FePt3 in P63/mmc, V_Pt[0], Pt-rich environment, 24 atoms per supercell | vdW-DF2 (remark: doubtful: it includes the strain energy of another functional's geometry) | E_form -0.5 eV
Au2Ni3Sn2 in R-3m | MACE-MPA-0 (machine-learned potential) (remark: without LO-TO splitting) | highest Γ-point phonon frequency 208 1/cm
Ti2Ru4PtAl3 in R3m, (11-20) surface, 4.3 Å film | r²SCAN+SOC | E_vac − E_F 4.7 eV
LaAg2Si2 in I4/mmm, Al_Si, 1 out of 10 | r2SCAN | a-axis lattice constant 4.316 Å | unit-cell parameter c 10.69 Å | ⟨d_NN⟩ (dopant site, 5-fold coordination) 2.580 Å | relative variation of the volume per atom 0.664 %
IrPd8 in I4/mmm, (001) surface, 5.8 Å film | vdW-DF2 (remark: doubtful: it includes the strain energy of another functional's geometry) | specific surface energy 1.1 J/m2
TaNiCu in P-6m2, (11-20) face, 10.3 Å thick film | HSE06 | computed bandgap 0.0 eV
Pb3S2Se in P21/m, (1 0 0) face, 14.6 Å thick film | WC (remark: doubtful: it includes the strain energy of another functional's geometry) | specific surface energy 0.6 J/m2
rock salt indium phosphide, Ni_In, 1 out of 16 | r2SCAN | substitutional energy 0.5 eV
RuPtNi2Si8 in P-1, V_Ni[0], supercell size: 36 atoms | optB86b-vdW | near-Fermi-level density of states (DOS, window half-width ≈ 0.4 eV) 0.293 states/eV per atom
Pd3Au2Al in C2/m, V_Au[0] (site 3 of 3), supercell size: 36 atoms | r2SCAN | near-Fermi-level density of states (DOS, window half-width ≈ 0.4 eV) 0.283 states/eV per atom
antifluorite potassium polonide | PBEsol | lowest zone-center optical phonon frequency (negative if imaginary) 88.02 1/cm | one-third of the trace of the high-frequency dielectric tensor 3.961 | static refractive index n(0) averaged over directions 1.990 | birefringence (n_e − n_o) 0.000
NbMn2 in P63/mmc, neutral Mn vacancy (site 1 of 2), 36-atom cell, Nb-rich | LDA (remark: doubtful: it includes the strain energy of another functional's geometry) | E_form 2.6 eV
MoReS2Te2 in P3m1 | rVV10 | near-Fermi-level density of states (DOS, window half-width ≈ 0.4 eV) 0.536 states/eV per atom
Au7CdAg2 in C2/m | PBEsol | average volume per atom 17 A^3/atom
MnFe6Ga in P-6m2 | PBEsol+DMFT | largest persistent d-electron local moment in the paramagnet 0.917 Bohr magnetons | instantaneous d-shell moment (maximum over sites) 2.336 Bohr magnetons
TiW2 in I4/mmm, (1 0 0) face, 11.0 Å thick film | r²SCAN+SOC | specific surface energy 3.3 J/m2
Hf2NbWC4 in C2/m, (0 1 0) face, 7.9 Å thick film | HSE06 (remark: doubtful: it includes the strain energy of another functional's geometry) | specific surface energy 3.3 J/m2
CoNi3Cu4 in Fmm2 | r2SCAN | average volume per atom 11 A^3/atom
Co3Si in Fm-3m, Si_Co[0] (next to 4 Co and 4 Si), Co-rich environment, 32 atoms per supercell | PBEsol | E_form 1.7 eV
Ti4VO8 in C2/m, neutral Ti vacancy (site 1 of 3), 26-atom cell, from the pure elements | PBEsol | E_form 3.5 eV
Ca3Ni7Si2 in R-3m | PBEsol (remark: without LO-TO splitting) | highest Γ-point phonon frequency 430 1/cm
Pt2Pd2Ni5 in C2/m, (0 0 1) face, 11.0 Å thick film | r2SCAN | net magnetization 0.6 μB/atom
K2PbCr2O8 in R-3m, Pb_i[0], supercell size: 26 atoms | r²SCAN+rVV10 | net spin magnetization integrated over the cell 2 Bohr magnetons | maximum local spin moment 0.772 Bohr magnetons
ScPdAuAg in I-4m2, neutral H interstitial, 32-atom cell | r2SCAN | largest atomic shift in the host crystal 0.060 Å
As2SSe2 in R-3m, sheet, 2 layers | LDA | IP 5.4 eV
Mo4CP in I422 | mBEEF (remark: doubtful: it includes the strain energy of another functional's geometry) | enthalpy of mixing ΔH_mix from the I4/mcm end members Mo2P and Mo2C 114.8 meV/atom
TaBSe in R-3m | rev-vdW-DF2 | near-Fermi-level density of states (DOS, window half-width ≈ 0.2 eV) 0.198 states/eV per atom
Cd2GeSiP4 in I-4, Sn substituting for P, 1 in 20 | HSE06 | computed largest spacing between adjacent energy levels near the Fermi level 0.742 eV | computed electronic gap between occupied and empty levels 0.600 eV | net spin magnetization integrated over the cell 1 Bohr magnetons | maximum local spin moment 0.183 Bohr magnetons
Gd3InO6 in Cmc21, V_Gd[0] (site 1 of 2), supercell size: 40 atoms | PBEsol | average outward breathing displacement of the defect's nearest neighbours 0.342 Å | largest atomic shift in the host crystal 0.545 Å
Au13Cu2 in P-1, (110) surface, 7.9 Å film | MACE-MPA-0 (machine-learned potential) | specific surface energy 0.9 J/m2
Bi5SbS4Te5 in Cm, sheet, 1 layer | LDA | CBM depth below vacuum 4.9 eV
Sr4HfCoO8 in Cmmm, neutral Sr vacancy (site 1 of 2), 28-atom cell, from the pure elements | HSE06 | E_form 8.7 eV